Q: What does TM give for YScIn₂N₄ [#10]?
A: The electron effective mass is 0.23 m_e.

Task: estimate the PBEsol result for CsAgSe [#129].
Answer: electron effective mass 0.16 m_e

Task: estimate the PBEsol result for RbK₂AgO₂ [#139].
Answer: electron effective mass 0.87 m_e

Task: estimate the PBEsol result for PtSn₃S₈ [#166].
Answer: electron effective mass 0.48 m_e

Task: estimate the N12 result for LuTaO₄ (lutetium orthotantalate) [#88] (remark: doubtful).
Answer: electron effective mass 2.39 m_e

Q: What does r²SCAN give for Ca6STeSe4 [C2/m] (remark: doubtful)?
A: The electron effective mass is 0.40 m_e.

Task: estimate the PBEsol+D3(BJ) result for CaMgSe₂ [#166].
Answer: electron effective mass 0.39 m_e

Q: What does PBEsol give for RbAgZnS2 [C2/c]?
A: The electron effective mass is 0.19 m_e.

Q: What does mBJ give for YAlO₃ (yttrium monoaluminate) [#155]?
A: The electron effective mass is 0.98 m_e.

Q: What does vdW-DF2 give for SnBi₄S₇ [#164]?
A: The electron effective mass is 0.25 m_e.

Q: What does HSE06 give for Li₂ZnGeS₂Se₂ [#5] (remark: doubtful)?
A: The electron effective mass is 0.25 m_e.

Q: What does PBEsol+D3(BJ) give for ordered CsMg₀.₅Cd₀.₅As [#115]?
A: The electron effective mass is 0.22 m_e.

Q: What does vdW-DF-cx give for ordered In₀.₅Al₀.₅N [#156] (under uniaxial strain of +1.5% in the [0001] direction)?
A: The electron effective mass is 0.15 m_e.

Q: What does r²SCAN give for RbAgTl₂BrCl₃ [#6]?
A: The electron effective mass is 0.40 m_e.

Q: What does OFR2 give for InGa₃Al₂N₆ [#156]?
A: The electron effective mass is 0.19 m_e.

Task: estimate the r²SCAN result for ordered AgAlSe₀.₅S₁.₅ [#5].
Answer: electron effective mass 0.22 m_e

Q: What does PBEsol give for SnHgS₂ [#156] (remark: doubtful: the gap is so narrow that the bands may be inverted)?
A: The electron effective mass is 0.42 m_e.

Q: What does PBEsol give for ordered RhAsSe₀.₂₅S₀.₇₅ [#146] (remark: doubtful)?
A: The electron effective mass is 0.49 m_e.

Q: What does r²SCAN give for Mg₄CdZnSe₆ [#10]?
A: The electron effective mass is 0.26 m_e.

Q: What does LDA give for AlInTeS5 [P1]?
A: The electron effective mass is 0.81 m_e.

Task: estimate the PBEsol result for Sr2YAuO6 [Fm-3m] (remark: doubtful).
Answer: electron effective mass 0.47 m_e

Task: estimate the PBEsol result for Cd₄HgZnTe₆ [#156] (remark: doubtful: the gap is so narrow that the bands may be inverted).
Answer: electron effective mass 0.03 m_e

Task: estimate the HLE17 result for BeZnTe₂ [#8] (remark: doubtful).
Answer: electron effective mass 0.31 m_e

Q: What does r²SCAN give for Cd₃SnSe₄ [#121] (remark: doubtful)?
A: The electron effective mass is 0.80 m_e.